First-principles data

In4Ga2B2As7N (P1), close dopant pair
functional: r2SCAN
shortest N···N pair distance d_min: 3.667 Å

Zr15C10N2O3 (P-1), two solute atoms far from each other
functional: r2SCAN
shortest N···N pair distance d_min: 5.477 Å